When Mg3P2 (P-3m1) (-0.5% biaxial strain in the (0001) plane) is calculated with PBEsol, the strain energy per atom is 0.465 meV per atom and the mean in-plane stress (negative in compression) is -0.779 GPa. We ran LDA on La2MoN2O2 (P-6m2) and found that its electronic density of states near the Fermi level (within about 0.2 eV) is 0.468 states/eV per atom, its spin polarization P close to the Fermi level is -2.01 % and its maximum spin magnetic moment on a single atom is 0.365 Bohr magnetons. When ZrTa2C3 (Immm) is calculated with PBE, the calculated energy band gap is 0.0 eV. We ran rigid-ion Morse (force field) on BaCaSn2O6 (Imm2) (remark: without LO-TO splitting) and found that its ω_max(Γ) is 843 cm-1. When AuAgGa4 (Pmn21) (+1.6% biaxial strain in the (010) plane, other dimensions held) is calculated with PET-OMAD-S (machine-learned potential) (remark: doubtful: it relaxed to a cell whose proportions differ from the given one's by over 8%), the strain energy per atom is 4.253 meV per atom and the mean in-plane stress (negative in compression) is 2.345 GPa. We ran PBEsol on L10 VIr (P4/mmm) (+0.75% biaxial strain in the (001) plane) (remark: without LO-TO splitting) and found that its ω_max(Γ) is 244 cm-1. We ran PBE on B2 CaCd (Pm-3m) and found that its volume is 28 A^3/atom. We ran rigid-ion Morse (force field) on MgZnAl4O8 (F-43m) (+1.2% biaxial strain in the (001) plane) and found that its volume is 9 A^3/atom. When ZrTi2GeO8 (P2) (+1.5% uniaxial strain along [010]) is calculated with LDA, the volume is 12 A^3/atom. When LiMnS2 (R-3m) (-1.5% biaxial strain in the (10-10) plane) is calculated with PET-OMat-S (machine-learned potential) (remark: not the ground state), the strain energy per atom is -0.071 meV per atom and the mean in-plane stress (negative in compression) is 0.226 GPa. When CoNi3Si4 (Pm) (+3% biaxial strain in the (100) plane, other dimensions held) is calculated with PBEsol, the electronic density of states near the Fermi level (within about 0.2 eV) is 0.296 states/eV per atom, the strain energy per atom is 24.64 meV per atom and the mean in-plane stress (negative in compression) is 10.47 GPa. When LiCu4PAs2 (P4/mmm) is calculated with PET-MAD-S 1.6 (machine-learned potential) (remark: without LO-TO splitting), the ω_max(Γ) is 508 cm-1.